Computed values

Formula  Symmetry  Case  Theory  Remark  Result
ZrTiNbN3  Imm2, no. 44  (010) surface plane, slab thickness = 8.9 Å  DFT-PBEsol  -  near-Fermi-level density of states (DOS, window half-width ≈ 0.2 eV) 0.499 states/eV per atom
ScAuGa  P63mc, no. 186  (11-20) surface plane, slab thickness = 4.4 Å  DFT-PBE  -  near-Fermi-level density of states (DOS, window half-width ≈ 0.2 eV) 1.019 states/eV per atom
C40 TaSi2  -  (0001) surface plane, slab thickness = 6.5 Å  DFT-PBE  -  near-Fermi-level density of states (DOS, window half-width ≈ 0.2 eV) 0.780 states/eV per atom
InBP2  P3m1  -  DFT-r2SCAN  -  near-Fermi-level density of states (DOS, window half-width ≈ 0.2 eV) 0.046 states/eV per atom
CSi3  P3m1  (11-20) surface, 5.1 Å film  PW91  -  near-Fermi-level density of states (DOS, window half-width ≈ 0.2 eV) 0.477 states/eV per atom
Nb  -  (111) surface plane, slab thickness = 3.8 Å  optB88-vdW  -  near-Fermi-level density of states (DOS, window half-width ≈ 0.2 eV) 1.162 states/eV per atom
β-Hg  -  -  DFT-PBEsol  -  near-Fermi-level density of states (DOS, window half-width ≈ 0.2 eV) 0.244 states/eV per atom; average v_F 11.63 10⁵ m/s
MnCu  R-3m  (10-10) surface, 4.9 Å film  DFT-PBEsol  doubtful  near-Fermi-level density of states (DOS, window half-width ≈ 0.2 eV) 1.390 states/eV per atom
CoNi2Si6  P-3m1  -  DFT-PBE  -  near-Fermi-level density of states (DOS, window half-width ≈ 0.2 eV) 0.174 states/eV per atom
TiGeSi  F222  (110) surface, 8.5 Å film  DFT-PBE  -  near-Fermi-level density of states (DOS, window half-width ≈ 0.2 eV) 0.574 states/eV per atom
HfNbCN  R3m  -  DFT-PBE  -  near-Fermi-level density of states (DOS, window half-width ≈ 0.2 eV) 0.340 states/eV per atom; average v_F 6.551 10⁵ m/s
BeSiCTe  R3m, no. 160  -  r2SCAN+D3(BJ)  -  near-Fermi-level density of states (DOS, window half-width ≈ 0.2 eV) 0.168 states/eV per atom; average v_F 5.952 10⁵ m/s
AlRhCo2  Pmmm, no. 47  (110) surface plane, slab thickness = 6.3 Å  DFT-PBEsol  -  near-Fermi-level density of states (DOS, window half-width ≈ 0.2 eV) 1.239 states/eV per atom; spin polarization P close to the Fermi level -47.08 %; maximum local spin moment 1.451 Bohr magnetons
2H-NbS2  -  -  DFT (LDA)  -  near-Fermi-level density of states (DOS, window half-width ≈ 0.2 eV) 0.922 states/eV per atom
Ga2NP  P3m1  -  DFT-PBEsol  -  near-Fermi-level density of states (DOS, window half-width ≈ 0.2 eV) 0.083 states/eV per atom
ZrN  P63/mmc, no. 194  (10-10) surface plane, slab thickness = 5.5 Å  DFT-PBEsol  -  near-Fermi-level density of states (DOS, window half-width ≈ 0.2 eV) 0.434 states/eV per atom